Simulation summary

cubic Sr8Rh5 (Pm-3m) / r2SCAN / density of electronic states g(E) within roughly 0.4 eV on either side of the Fermi level: 0.626 states/eV per atom
trigonal HfZrCTe (P-3m1), substitutional Ta impurity at the Hf site (Ta_Hf), sublattice concentration 1/8 / r2SCAN / density of electronic states g(E) within roughly 0.4 eV on either side of the Fermi level: 0.273 states/eV per atom
tetragonal Zr2FePt9 (P4/mmm), neutral Fe antisite on the Pt site (Fe_Pt) (site 4 of 4), periodic cell with 24 atoms / r2SCAN (remark: not the ground state) / density of electronic states g(E) within roughly 0.4 eV on either side of the Fermi level: 0.387 states/eV per atom / spin polarization near the Fermi level: -33.12 % / total spin moment ms of the cell: 12.79 Bohr magnetons / largest atomic spin magnetic moment: 3.583 Bohr magnetons
MnPdTe (R3m) / vdW-DF2 / density of electronic states g(E) within roughly 0.4 eV on either side of the Fermi level: 0.461 states/eV per atom / largest atomic spin magnetic moment: 3.983 Bohr magnetons
orthorhombic Pd3B (Pnma), substitutional Cu impurity at the Pd site (Cu_Pd) (13-fold site), sublattice concentration 1/24 / r2SCAN / density of electronic states g(E) within roughly 0.4 eV on either side of the Fermi level: 0.355 states/eV per atom
In5N3P2 (R3m), neutral N vacancy (site 1 of 3), 30-atom cell / r2SCAN / density of electronic states g(E) within roughly 0.4 eV on either side of the Fermi level: 0.147 states/eV per atom
orthorhombic Ca2CuO3 (dicalcium cuprate) (Immm), substitutional Pt impurity at the Cu site (Pt_Cu), doped with 20% platinum / r2SCAN (remark: doubtful: the average over energy may be far from the value at the Fermi level itself, and can even change the other way) / density of electronic states g(E) within roughly 0.4 eV on either side of the Fermi level: 0.105 states/eV per atom
tetragonal TiCoSi (P4/nmm), neutral Ti antisite on the Si site (Ti_Si), periodic cell with 24 atoms / mBEEF / density of electronic states g(E) within roughly 0.4 eV on either side of the Fermi level: 0.674 states/eV per atom